DFT results

YNiZnSi₂ (yttrium nickel zinc silicide) (I4̄m2), (112) slab, spin-paired calculation; PBEsol; E_surf: 1.54 J m⁻²
LiCuSb (F-43m), (331) surface; r2SCAN; E_surf: 0.81 J m⁻²
LiTl₂CrF₆ (lithium thallium chromium fluoride) (Fm3̄m), (331) slab; r2SCAN; E_surf: 0.32 J m⁻²
intermetallic Zr₅Zn₄ (I4/mmm), (219) slab; r2SCAN; E_surf: 1.86 J m⁻²
AcBeSi (actinium beryllium silicide) (P6₃/mmc), (101̄3) slab; r2SCAN; E_surf: 1.22 J m⁻²
Cs₃In₅Cl₁₂ (cesium indium chloride) (Im3̄m), (310) slab; r²SCAN+rVV10 (remark: perhaps lowered by a distortion); E_surf: 0.14 J m⁻²
intermetallic CsPbBi (C222₁), (110) slab; r2SCAN; E_surf: 0.18 J m⁻²
GaSiAs (P212121), (100) surface; r2SCAN; E_surf: 0.70 J m⁻²